We ran r2SCAN ΔSCF on r2SCAN+rVV10 geometries on a C atom (in C3H7O; bonded to 3 H and C; C-C 1.52 Å) of reacted iPrOH (split into C3H7O (on Al) and H (on N)) on bare (101̄0) face of AlN (θ = 1.08 nm⁻²) (remark: not checked against measurements; other products may be lower) and found that its core-level C 1s binding-energy shift (relative to C bonded to 3 H and C in gaseous iPrOH, a mean over 2 such atoms) is -1.14 eV, its initial-state part of the C 1s shift (relative to C bonded to 3 H and C in gaseous iPrOH, a mean over 2 such atoms) is -0.06 eV and its final-state (screening) part of the C 1s shift (relative to C bonded to 3 H and C in gaseous iPrOH, a mean over 2 such atoms) is -1.08 eV. We ran r2SCAN ΔSCF on r2SCAN+rVV10 geometries on a C atom (in a molecule with no bond to the surface; bonded to 2 H and 2 C; one of 2 alike) of intact adsorbed BuNH2 on (101) surface of α-cristobalite SiO₂ with a single-silanol density of 4.9 nm⁻² (θ = 0.61 nm⁻²) (remark: not checked against measurements) and found that its core-level C 1s binding-energy shift (relative to C bonded to 2 H and 2 C in gaseous BuNH2, a mean over 2 such atoms) is -0.26 eV, its initial-state part of the C 1s shift (relative to C bonded to 2 H and 2 C in gaseous BuNH2, a mean over 2 such atoms) is 0.37 eV and its final-state (screening) part of the C 1s shift (relative to C bonded to 2 H and 2 C in gaseous BuNH2, a mean over 2 such atoms) is -0.63 eV. We ran r2SCAN ΔSCF on HSE06 geometries on a C atom (bonded to 4 Si at 1.87 to 2.01 Å; 2.9 Å from the defect's centre; 1.5 Å into the 4H-SiC from the interface at the Si face (0001) of 4H-SiC) at a C vacancy (charge 0; 3.8 Å into the 4H-SiC from the interface at the Si face (0001) of 4H-SiC) in a stack of SiO₂ on polar 4H-SiC surfaces (remark: atoms' shifts narrowly missed their lab check; one small model of the interface) and found that its core-level C 1s binding-energy shift (relative to the same atom without the defect) is 0.13 eV. We ran PBEsol ΔSCF on r2SCAN+rVV10 geometries on a C atom (in CH3; bonded to 3 H, and to 3 Cu of the surface; one of 2 alike) of the adsorbed product of the step AlMe* → Al* + Me* (earlier: AlMe3 monomer dissociates at its bond to Me, then the fragment gives Me to the face) on pristine Cu(111) (θ = 1.14 nm⁻²) (remark: not checked against measurements; the product may have lower forms) and found that its core-level C 1s binding-energy shift (relative to C bonded to 3 H and Al in gaseous AlMe3, after adding the adsorbate-free surface's work function) is -0.85 eV.